Computed values

| crystal | space group | system | method | remark | result |
|---|---|---|---|---|---|
| hcp Nb | P63/mmc | - | MS-B86bl | - | average DOS within approximately ±0.4 eV of the Fermi level 1.331 states/eV per atom |
| U₂CuAuSn₂ | P6̄m2 | periodic 1/1 multilayer | PBEsol | - | net magnetic moment μ 0.9 μ_B/atom |
| CoGaGe | Pnma | - | PET-OMat-S (machine-learned potential) | - | volume 15 Å³/atom |
| LiLa₂AuO₂TeS | Pm | periodic 2/2 multilayer | DD-RSH-CAM | - | computed band gap 2.4 eV |
| Cu5Au5Sn2 | P2 | 1 + 1 superlattice | PBEsol | - | computed band gap 0.0 eV |
| Ta₄MnP | P4/mcc | - | r²SCAN | doubtful: it includes the strain energy of another functional's geometry | E_form -0.3 eV per atom |
| Au₄In₄SnBi | P3m1 | periodic 2/2 multilayer | SevenNet-l3i5 (machine-learned potential) | - | E_form -0.1 eV per atom |
| TaPd₅ | C2/m | - | PET-OMAD-S (machine-learned potential) | - | Debye characteristic temperature from elastic data 341.2 K |
| Ca₂Co₂SnSi | P2₁/m | periodic 2/2 multilayer | v2-sregTM | - | average DOS within approximately ±0.4 eV of the Fermi level 0.711 states/eV per atom |
| CuAuAgIn | Pmm2 | periodic 1/1 multilayer | PET-OMAD-S (machine-learned potential) | - | E_form 0.0 eV per atom |
| V₆PdPt | P4̄m2 | periodic 2/2 multilayer | GAM | - | E_form -0.1 eV per atom |
| Ca₄Mg₃Cd | Im3̄m | - | PBEsol | - | E_form -0.2 eV per atom |